DFT results

Al2Nb4MoW5 (Cm) | PBEsol | mean distance from Mo to its 8 nearest neighbours 2.762 Å | mean distance from W to its 8 nearest neighbours 2.754 Å